orthorhombic TaNaO3 [Pnma], +2% uniaxial strain along [001] | DFT-LDA | E_strained − E_unstrained 3.058 meV/atom | uniaxial stress (tension positive) 4.348 GPa
mohite (SnCu2S3), -3% biaxial strain in the (001) plane | PET-MAD-S 1.6 (machine-learned potential) | E_strained − E_unstrained 15.67 meV/atom | average in-plane stress (tensile positive) -4.240 GPa
Sr6Ru2ZnO12 [C2/m], +0.75% biaxial strain in the (001) plane | DFT (PBE) | E_strained − E_unstrained 0.787 meV/atom | average in-plane stress (tensile positive) 1.364 GPa
ordered Hf0.5Ti0.5SSe, freestanding sheet, +0.5% uniaxial strain along a shortest lattice vector | DFT (PBEsol) | E_strained − E_unstrained 0.093 meV/atom | uniaxial stress (tension positive) 0.329 N/m
TiO2 [Fd-3m], -0.8% uniaxial strain along [001] | GFN1-xTB (tight binding) | E_strained − E_unstrained 0.138 meV/atom | uniaxial stress (tension positive) -0.257 GPa
Hg2CdS3 [Cm], -3% biaxial strain in the (100) plane | PET-MAD-S 1.6+D3(BJ) (machine-learned potential) | E_strained − E_unstrained 11.27 meV/atom | average in-plane stress (tensile positive) -2.362 GPa
PbGe2Te3 [P-3m1], -0.5% biaxial strain in the (0001) plane | DFT (PBE) | E_strained − E_unstrained 0.389 meV/atom | average in-plane stress (tensile positive) -0.386 GPa
Al11Ni2TaTi2 [P4mm], +1% biaxial strain in the (100) plane | PET-OMat-S (machine-learned potential) | E_strained − E_unstrained 1.884 meV/atom | average in-plane stress (tensile positive) 1.976 GPa
ordered PbHf0.5Zr0.5O3 [P4mm], -1.6% biaxial strain in the (110) plane | DFT (r2SCAN) | E_strained − E_unstrained 7.297 meV/atom | average in-plane stress (tensile positive) -5.118 GPa
ZnO [P42/mnm], +1% uniaxial strain along [001] | RPBE | E_strained − E_unstrained 0.402 meV/atom | uniaxial stress (tension positive) 0.860 GPa
wurtzite ZnS [P63mc], -1% biaxial strain in the (0001) plane | Stillinger-Weber (force field) | E_strained − E_unstrained 1.373 meV/atom | average in-plane stress (tensile positive) -1.201 GPa
CaCd2ZnO4 [Pm], +2.4% shear strain between [010] and [001] | DFT (PBE) | E_strained − E_unstrained 0.587 meV/atom | σ_shear 0.485 GPa